compound & space group & method & result \\
\hline
monoclinic InAl2Br8 & C2/m, no. 12 & r²SCAN+rVV10 & m_h* along b 5.0 m_0; hole effective mass at 15 degrees from the crystallographic a direction 6.7 m_0; valence-band hole effective mass at an angle of 15° to the reciprocal axis c* 44 m_0 \\
rhombohedral GaC3NH12 & R3m, no. 160 & r²SCAN+rVV10 & ab-plane hole mass 3.0 m_0; effective mass of holes in the c direction 3.3 m_0 \\
monoclinic Ca2MgPoO6 & P21/c, no. 14 & DFT-r2SCAN & m* of holes at 6° from the c-axis 4.2 m_0; hole eff. mass (6° from bc-plane normal) 7.0 m_0; m_h* along b 9.5 m_0 \\
orthorhombic NaSrAsO4 & Pnma, no. 62 & DFT-r2SCAN & m_h* along b 3.2 m_0; effective mass of holes in the c direction 18 m_0; hole effective mass along the a axis 21 m_0 \\
Be3N2 & P63/mmc & DFT-r2SCAN & ab-plane hole mass 1.0 m_0; effective mass of holes in the c direction 1.9 m_0 \\
triclinic Mg2Cr2O7 & P-1, no. 2 & r²SCAN+U & m*_h (7° off [110]) 4.9 m_0; m*_h (13° off [1−10]) 21 m_0 \\
triclinic CuGa2GeO6 & P1, no. 1 & DFT-r2SCAN & effective hole mass at 12 degrees from the direction perpendicular to the a–c plane 3.5 m_0; m*_h (12° off [10−1]) 8.6 m_0; m*_h (3° off [101]) 14 m_0 \\
spiroffite (Mn2Te3O8) & - & r²SCAN+U & m* of holes at 9° from the c-axis 5.7 m_0; hole eff. mass (9° from bc-plane normal) 17 m_0 \\